Computed values

At the r2SCAN level, P at the S position (P_S) in cubic zinc monosulfide (most favourable atomic arrangement for each defect charge) (remark: not checked against measurements) shows a relaxation volume (charge -1, Fermi level at the valence band top) of 1.5 Å³, a relaxation volume (charge -1, Fermi level at the conduction band bottom) of -7.8 Å³, a slope of the formation energy with tensile biaxial strain in the (001) plane (charge -1, Fermi level at the valence band top) of -6 meV/% and a slope of the formation energy with tensile strain under uniaxial stress along [110] (charge -1, Fermi level at the valence band top) of -3 meV/%.

According to ωB97X-D3(BJ), gaseous FeCl (name: iron monochloride) (remark: a ground state's spin is unsure) has a Fe-Cl distance of 2.181 Å.

According to PBEsol (partly with r2SCAN force constants) + T-matrix and Boltzmann transport, Cl at the O position (Cl_O) in β-gallium sesquioxide (O position with three nearest neighbors, two of them octahedral Ga, defect charge +1, 1E20 defects/cc, scattering by mobile carriers not included) (remark: the same calculation in r2SCAN missed its lab check on dopants that give free carriers; the defect's scattering is probably a little low; the longest shear waves are probably too slow) has a mean phonon-defect scattering rate from the force-constant change alone (1 THz) of 0.17 ns⁻¹.

According to B3LYP-D4/C-PCM, Si–N bond cleavage by HF2⁻ at Si(OH)2-NH in the Si(OH)2NH(SiH2NH)3 ring (silicon nitride cluster model) in aqueous solution (plus 3 explicit H2O, etchant conc. 1 M, proceeding associatively) (remark: this method missed its lab check; ωB97M-V's Si-N barriers are far below those from measured etch rates) has a Gibbs energy rise at 25 °C (between the two points that set ωB97M-V's barrier) of 62.3 kJ/mol.

At the r2SCAN+rVV10 level, the etch step (*Si)2(*SiH)SiH + F2(g) → (*Si)2SiHF + *SiHF (F2 breaking the Si-Si dimer bond; doped with As; As in place of a subsurface Si, two bonds from the site) on H-terminated Si(100)-(2×1), one H per dimer atom (surface unit cell of 1.18 nm²) shows a zero-point correction to the reaction energy (from the separated reactants to the product) of 0.08 eV.

According to RPBE//rev-vdW-DF2, *CH3CH2CH3 → *CH3CHCH3 + *H on NiSi2(111) (Si-terminated) (remark: not checked against measurements) has a reaction energy (each species adsorbed separately) of -0.04 eV.

According to rev-vdW-DF2//r2SCAN+rVV10, AlEt3 adsorbed on β-Si3N4(0001) with 6.0 OH and 6.0 NH per nm² (coverage 0.67 per nm², intact) (remark: not checked against measurements; counts from the monomer, though the vapour can be largely dimers; the surface is metastable, as it has a lower form) has an adsorption energy (negative if bound) of -1.06 eV.

At the r2SCAN+SOC + Boltzmann transport with a constant mean free path level, Pd3Tl2S2 [R-3m] (r2SCAN structure) (remark: not checked against measurements) shows a transverse orbital magnetoresistance Δρ/ρ (averaged over three axes, with field times mean free path at 100 T nm) of 2.8 %, a transverse orbital magnetoresistance Δρ/ρ (averaged over three axes, with field times mean free path at 1000 T nm) of 95 %, a longitudinal orbital magnetoresistance Δρ/ρ (averaged over three axes, with field times mean free path at 100 T nm) of 1.8 % and a longitudinal orbital magnetoresistance Δρ/ρ (averaged over three axes, with field times mean free path at 1000 T nm) of 48 %.

At the PBEsol level, Zn on Ni's site in NiAl [Pm-3m] (remark: not checked against measurements) shows a formation energy relative to that of Zn's most stable site (extreme Ni-rich limit, where a native defect costs no energy) of 1.73 eV, a formation energy relative to that of Zn's most stable site (extreme Al-rich limit, where a native defect costs no energy) of 0.00 eV and a formation energy relative to that of Zn's most stable site (chemical potentials midway between their two extremes) of 0.73 eV.

At the ωB97M-V//ωB97X-D3(BJ) level, the unimolecular decomposition SiClI3⁻ → I⁻ + SiClI2 in vacuum (remark: not checked against measurements) shows a dissociation energy at 0 K of 1.62 eV.

At the DD-PBE0 level, a substitutional nitrogen impurity (N_O) in amorphous In-Ga-Zn-O of composition In:Ga:Zn = 1:3:2 (at an O site with original bond lengths of 1.82 and 1.83 Å (Ga–O) and 1.99 Å (Zn–O), E_F at the CBM, relative to ½N2 and ½O2) (remark: a learned potential made the glass; not checked against measurements, and a related check on crystals missed; a single hole may be bound too weakly; one site in one model) shows a formation energy (charge 0) of 4.73 eV.

According to ωB97M-V/SMD//B3LYP-D4, the Hf–O scission reaction between HCl and a water-solvated hafnium silicate cluster (HfF3-OSi(OH)3) (explicit solvation by 3 extra waters, 1 molar etchant in preassociated form, bond from metal to entering group formed first) (remark: this method missed its lab check; the metal has fewer neighbors than in many solids, so may react far more easily than its film; the metal may hold too few waters; ωB97M-V's barriers on metals are below measured ones; forms with a further bridge, which can be much lower, were left out) has a Gibbs energy barrier at 25 °C (largest rise from the reactants or any minimum reached first) of 24.1 kJ/mol and a log10 of the Eyring rate per bond in s⁻¹ (25 °C, 1 mol/L of preassociated etchant) of 8.6.